Simulation summary

Formula & Case & Functional & Remark & Enthalpy with the Pm-3m phase taken as zero [meV atom⁻¹] \\
\hline
bcc Sn & at 0.5 GPa & WC+SOC & doubtful: it includes the strain energy of another functional's geometry & -26.50 \\